DFT results

Q: What does HSE06 give for a neutral Si vacancy (site 2 of 8) in SnGeSi8 [P1, No. 1] (30-atom cell)?
A: The theoretical gap between filled and empty levels is 0.000 eV.

Task: estimate the r2SCAN+rVV10 result for Lu substituting for V in LaVO4 [P21/c] (1 in 4).
Answer: theoretical gap between filled and empty levels 0.993 eV